silver cobalt chloride AgCo2Cl6 (C2/m, No. 12) by r2SCAN+U → magnetic moment 0.00 μB per atom
NaMgBi (P4/nmm) by r2SCAN+rVV10 → heat of formation -0.53 eV/atom
lithium actinium phosphide Li3Ac3P4 (R-3m, No. 166) by r2SCAN+rVV10 → crystallographic density Dx 5.74 g/cm3, signed distance to the hull of all other phases (positive above) 5 meV/atom, cohesive energy 4.42 eV/atom
antifluorite Mg2Si by PBE → modulus of rigidity 46 GPa, Young modulus 107 GPa [observed: shear modulus 47.6 GPa (Voigt average from measured stiffnesses), Young's modulus 120 GPa (antifluorite)]
half-Heusler MgNiSb (F-43m) by r2SCAN → crystallographic density Dx 6.19 g/cm3, cohesive energy 3.41 eV/atom, electronic DOS g(EF) 0.48 per eV per atom
MgB2O4 (Pc, No. 7) by r2SCAN → crystallographic density Dx 3.13 g/cm3, cohesive energy 6.33 eV/atom
Rb2GeF6 (P-3m1, No. 164) by r2SCAN → magnetic moment 0.00 μB per atom
double perovskite Ba2CaMoO6 by HSE06 → theoretical smallest direct gap 3.53 eV
Be5SiB3 (Imm2, No. 44) by PBE → magnetic moment 0.00 μB per atom
ErI3 (R-3) by rev-vdW-DF2 → heat of formation -1.40 eV/atom [observed: formation enthalpy -140 kcal/mol (298 K)]
Ca6MgCd2 (Immm) by r2SCAN → magnetic moment 0.00 μB per atom
ordered MnSe0.25S0.75 (Imm2, No. 44) by r2SCAN → maximal altermagnetic spin-splitting energy 0.89 eV, average altermagnetic spin splitting 0.193 eV, stabilization energy of the best altermagnetic state over the best non-altermagnetic state 55.7 meV per magnetic atom